First-principles data

Na2SrMgBi2 in #26 | DFT-HSE06 | calculated min. direct gap 0.47 eV | calculated Eg^SOC 0.00 eV
RbSi in I41/acd | DFT-HSE06 | calculated min. direct gap 1.95 eV | calculated Eg^SOC 1.73 eV